1. non-crystalline Hf₂₅.₉Sr₇.₅Zr₄.₁O₅₁.₈N₁₀.₆: r²SCAN (remark: a learned potential made the glass) static dielectric constant 19.484